Simulation summary

crystal, symmetry, case, method, remark, lowest charge at which the defect is stable [e]
C, Fd-3m, P on C's site next to P on C's site, DFT-HSE06, P_C–P_C(-1) is lower with its parts further apart; shallow levels aren't counted, -1
rhombohedral LaAlO₃, No. 167, Sr_{La}–Sr_{La} pair, DFT-HSE06, shallow levels aren't counted, -2